According to SevenNet-l3i5 (machine-learned potential), cubic intermetallic Ta3Nb in Fm-3m, no. 225 (remark: without LO-TO splitting) has a maximum zone-center phonon frequency (no LO-TO splitting) of 155 1/cm.